Q: What does rVV10 give for α-magnesium bismuthide (P$\bar{3}$m1, no. 164)?
A: The formation energy is -0.19 eV/atom.
Experimentally, it has a formation enthalpy of -126.8 kJ/mol, or -0.2628 eV/atom.